{"formula": "non-crystalline In–Ga–Zn oxide with [In]:[Ga]:[Zn] = 4:2:3", "case": "O atom (bonded to 2 In and 1 Zn at 1.96 to 2.08 Å), defect-free, quenched sample 5", "xc": "LAK on r2SCAN geometries", "remark": "such values missed their lab check; a learned potential made the glass", "¹⁷O QCC (C_Q) [MHz]": 3.39}
{"formula": "amorphous Si3N4 with 4.3 NH2 and 4.3 NH per nm²", "case": "reaction [C2H4S2]H* + HfCl4 → [C2H4S2]HfCl3* + HCl at a full inhibitor layer of 1,2-ethanedithiol (bound by ethanedithiol + NH2* → C2H5S2* + NH3; 3.4 per nm²), less one molecule per cell,, 1.16 nm² cell, gas at 10 Pa", "xc": "transition-state theory on r2SCAN+rVV10", "remark": "not checked against measurements; a lower path may exist; its edge-sharing tetrahedra may be unusually reactive; one patch of a glass that a learned potential made; the reference layer relaxed to a lower form; the slab has a lower form; with estimated vibrations", "Arrhenius parameter Ea for the rate constant from the adsorbed state at 250 °C [eV]": 1.41, "log10 A (s⁻¹), reaction from the adsorbed state, 250 °C": 13.1, "common logarithm of the forward reaction rate coefficient (per second, from the adsorbed state) at 250 °C": -0.5, "log10(k_rev/s⁻¹) at 250 °C": 9.9, "lg of the reactive collision probability at the surface at 250 °C": -6.8}
{"formula": "thermal ALD of Al3Ti on Al-terminated Al3Ti(110) using Ti(C6H6)2 followed by AlH3(N(CH3)3)", "case": "doses: 10 Pa for 2 s then 100 Pa for 10 s, with 5 s purges", "xc": "a mean-field microkinetic model on rev-vdW-DF2 (worse than guessing on published processes)", "remark": "this model missed its lab check; the model has no sink for the precursor's carbon, so any that stays limits growth; the cycles deposit an excess of the co-reactant's metal, with solid Al4C3 favoured; the co-reactant alone keeps depositing its own metal", "net Al GPC at 300 °C [atoms/nm²]": 1.2e+07, "net Ti GPC at 300 °C [atoms/nm²]": 0.00, "net Al GPC at 400 °C [atoms/nm²]": 1.1e+07, "net Ti GPC at 400 °C [atoms/nm²]": 0.053}
{"formula": "an adlayer of N(CH3)2 on Mo(111)", "case": "1.2 nm² cell", "xc": "optB88-vdW//rev-vdW-DF2", "remark": "a forced packing, past saturation", "mean energy of formation per adspecies at a surface density of 6.7 nm⁻², relative to CH4(g), NH3(g) and H2(g) [eV]": 1.35, "mean energy of formation per adspecies at a surface density of 7.5 nm⁻², relative to CH4(g), NH3(g) and H2(g) [eV]": 1.90}